We ran HSE06 on the (100) face of ordered InP0.5As0.5 in Pmn2_1, #31 (d_slab = 8.6 Å) and found that its EA is 3.8 eV. When Co2Ge2Y in I4/mmm, #139 is calculated with MACE-MPA-0 (machine-learned potential), the formation enthalpy is -0.6 eV per atom.